compound & case & theory & remark & result \\
\hline
Ru(CH2C(CH)CH2) adsorbed on Ru(0001) precovered with 11.8 O per nm² & 1.02 nm² cell & RPBE//rev-vdW-DF2 & the same calculation in rev-vdW-DF2 missed its lab check on clean surfaces & formation energy w.r.t. Ru(s) + CH$_{4}$(g) + H$_{2}$(g) 7.72 eV \\
N_O in low-density a-InGaZnO$_{4}$ (5.24 g/cm³) & O site originally coordinated by Ga (1.82 Å) and two In (2.15, 2.19 Å), E$_{F}$ at the CBM, referenced to ½N$_{2}$ and ½O$_{2}$ & r2SCAN & a learned potential made the glass; not checked against measurements, and a related check on crystals missed; one site in one model & formation energy in charge state +1 6.12 eV; formation energy in charge state -1 4.59 eV \\
MoCl adsorbed on Mo(110) with an I precoverage of 6.2 nm⁻² & 1.12 nm² surface supercell & r2SCAN+rVV10//rev-vdW-DF2 & the same calculation in rev-vdW-DF2 missed its lab check on clean surfaces & formation energy w.r.t. Mo(s) + HCl(g) + H$_{2}$(g) -0.15 eV; ΔΔE_ads vs. clean surface (positive = weaker binding) 0.66 eV \\